Simulation summary

hexagonal ZnSe (under biaxial strain of -4.5% in the (10$\bar{1}$0) plane) was studied in PBEsol, where its static permittivity equals 10. In experiments on unstrained ZnSe (F-43m), the static permittivity is 9.1 (unclamped). ordered Na$_{0.75}$Li$_{0.25}$HSe (space group #1) was studied in PBEsol, where its static permittivity equals 5. Within PBEsol, ordered MgSn$_{0.5}$Ge$_{0.5}$As$_{1.5}$P$_{0.5}$ (space group #1) (remark: doubtful) is found to have a static permittivity of 14. Al$_7$P$_4$Sb$_2$As (space group #1) was studied in r²SCAN, where its static permittivity equals 11. Within r²SCAN+D4, RbO$_2$Cl (space group #63) (under biaxial strain of +1% in the (001) plane) is found to have a static permittivity of 5. YCuOTe (space group #129) was studied in r²SCAN+D3(BJ)-ATM, where its static permittivity equals 18. ordered BeZnS$_{0.5}$Te$_{1.5}$ (space group #115) was studied in r²SCAN, where its static permittivity equals 11. Lu$_2$BiSbO$_6$ (space group #146) was studied in r²SCAN, where its static permittivity equals 10. Within r²SCAN, Cs$_2$SrZn$_2$Se$_2$S$_2$ (space group #12) is found to have a static permittivity of 9. CsAcSe$_2$ (space group #194) (under biaxial strain of -0.8% in the (11$\bar{2}$0) plane) was studied in PBEsol, where its static permittivity equals 12. Within r²SCAN, CsCuC$_2$ (space group #131) (-0.75% uniaxial strain parallel to [110]) is found to have a static permittivity of 7. Within PBEsol, ScZn$_2$SbSO$_5$ (space group #1) is found to have a static permittivity of 19.